{"compound": "tetragonal Ga3NSb2(100)", "space_group": "I-4m2", "system": "film 5.8 angstroms in thickness", "method": "DFT-PBEsol", "nearest-neighbor distance averaged over all atoms [Å]": 2.301, "slab thickness between the outermost nuclei [Å]": 4.856, "shortest interatomic distance [Å]": 1.908}
{"compound": "trigonal Al2NP(11-20)", "space_group": "P3m1", "system": "film 3.5 angstroms in thickness", "method": "DFT-PBEsol", "electron affinity (EA) [eV]": 3.2}